DFT results

OH-terminated α-cristobalite SiO₂(101) with 4.9 OH nm⁻² as single silanols, reaction O-SiH3* + tBuOH → O-SiH2(OtBu)* + H2 (co-reactant's ligand exchange; following O-H* + SiH3(NiPr2) → O-SiH3* + HNiPr2; the grafted Si is bonded to one O of the surface), in-plane supercell area of 1.63 nm²
functional: r²SCAN+rVV10
highest occupied level of the slab (after the step, with any gaseous product gone, relative to vacuum): -7.10 eV
lowest unoccupied level of the slab (after the step, with any gaseous product gone, relative to vacuum): -1.13 eV
change in the cell's outward dipole (after the step, with any gaseous product gone, from the surface before the step): 0.30 e Å